According to r2SCAN, Ar_i diffusion in TiAlN2 [#141] (at rest Ar takes a site of N and pushes that atom out, at the highest saddle for diffusion within the (001) plane, Ar next to 2 Al and 4 N and 2 Ti, host Al/N displaced off the lattice sites) has a shortest Ar-Al distance of 2.02 Å, a shortest Ar-N distance of 2.15 Å, a shortest Ar-Ti distance of 2.23 Å, a distance of Ar from the nearest ideal Al site (a vacated one) of 1.20 Å, a distance of Ar from the nearest vacated N site of 1.4 Å and a length of Ar's hop of 1.30 Å.
According to r2SCAN, Ar trapped at a vacancy of Al in Ni2Al3 [P-3m1] (the lowest of the inequivalent Al sites, Ar next to 5 Al and 2 Ni, host Ni displaced off the lattice sites) has a shortest Ar-Al distance of 2.48 Å, a shortest Ar-Ni distance of 2.87 Å, a distance of Ar from the nearest ideal Al site (a vacated one) of 1.06 Å and a distance of Ar from the nearest vacated Ni site of 1.5 Å.